Computed values

HSE06 on r2SCAN geometries run on In2O3 with an amorphous structure, O atom (bonded to 4 In; 2.75 Å from the defect) at interstitial H (charge -1; as H on metal; nearest metals In at 1.8 Å, In at 1.9 Å, In at 2.8 Å, In at 2.9 Å and In at 3.5 Å) (remark: such values missed their lab check; a learned potential made the glass; usually not the lowest form at this charge) finished: ¹⁷O C_Q = -1.33 MHz
HSE06 on r2SCAN geometries run on InGaZnO4 with an amorphous structure, O atom (bonded to 1 Ga and 2 Zn; 2.81 Å from the defect) at an O vacancy holding one H (charge -1; as H on metal; the missing O was bonded to 2 Ga and 2 Zn; nearest metals Zn at 2.0 Å, Ga at 2.0 Å, Zn at 2.0 Å, Ga at 2.4 Å and Zn at 3.3 Å) (remark: such values missed their lab check; a learned potential made the glass; metals trap two of the electrons, and in HSE06 such forms are almost never as stable as charge +1) finished: ¹⁷O C_Q = 5.15 MHz
rev-vdW-DF2 run on reaction of adsorbed cyclo[CCCH2CHCHCHCH2CH] with adsorbed O to adsorbed cyclo[CCCH2CHCHCCH2CH] and OH on Rh(111) (remark: this method missed its lab check) finished: activation energy relative to the separately adsorbed reactants = 1.46 eV
HSE06 on r2SCAN+rVV10 geometries run on H in place of N at the 180° domain wall on (11-20) in wurtzite AlN, the armchair inversion boundary, charge +2, one defect per 107 Å² of wall (remark: not checked against measurements; uncorrected for its images' field, which can attract the wall) finished: domain-wall binding energy of the defect (positive = bound) = 0.368 eV, abs(E_domain 1 − E_domain 2) of the defect = 0.000 eV
rev-vdW-DF2//r2SCAN+rVV10 run on initially bare Cu(110), after adsorbing 1.4 O per nm², removal of one surface atom as Cu(g), 0.72 nm² cell (remark: not checked against measurements; an upper bound) finished: E_rem, lowest value among the sites found, any ligands sourced from the surface = 3.84 eV
harmonic transition-state theory on optB88-vdW//rev-vdW-DF2 run on the reaction CH3F* → CH3* + F* on Mo(321) (remark: the same calculation in rev-vdW-DF2 missed its lab check on barriers) finished: 200 °C forward rate constant, log10(k/s⁻¹) = 8.1, 300 °C forward rate constant, log10(k/s⁻¹) = 8.7, 400 °C forward rate constant, log10(k/s⁻¹) = 9.1, common logarithm of the rate constant of the back reaction in s⁻¹ per site, at 300 °C and unit coverages = -16.3, log10 of the reaction probability per gas-surface collision at 300 °C = -1.6
DFT-r2SCAN run on self-trapped holes (a peroxide at charge +2) in amorphous In-Ga oxide (In:Ga = 1:2), on atoms within a few Å of an O site at the top of the valence band, originally bonded to Ga at 1.87 Å, In at 2.02 Å, In at 2.05 Å (remark: a learned potential made the glass; not checked against measurements, and a related check on crystals missed; one site in one model) finished: E_CBM - E(2+/0) = 1.32 eV, E(2+/0) - E_VBM = 0.40 eV
DFT-PBEsol run on self-diffusion along the symmetric tilt grain boundary of hcp Ru (boundary plane (11-24), tilt axis [1-100]) (remark: the same calculation in r2SCAN missed its lab check) finished: activation enthalpy of diffusion in the [1-100] direction, including any defect formation enthalpy = 3.36 eV, activation enthalpy of diffusion in the [22-4-3] direction, including any defect formation enthalpy = 2.84 eV, activation energy in the easiest direction minus the bulk value = -2.72 eV